Computed values

amorphous HfO2 with a surface fluorine density of 6.7 nm⁻², C atom (bonded to 3 H and C; one of 2 alike) of intact adsorbed ZnEt2, areal coverage of 0.84 per square nanometer
functional: HSE06 ΔSCF on r2SCAN+rVV10 geometries
remark: its lab check passed, but had no case like this; one small patch, and a learned potential made the glass; the surface is metastable, as it has a lower form; a bond of the surface opens
core-level C 1s binding energy (from the vacuum level of the adsorbate-free surface, calibrated to one measured line): 289.98 eV